MnS [R-3m], +1.6% biaxial strain in the (0001) plane by GGA-PBE => magnetization M 0.0 Bohr magnetons per atom
H2InCrO4 [Pm] by GGA-PBE => magnetization M 0.4 Bohr magnetons per atom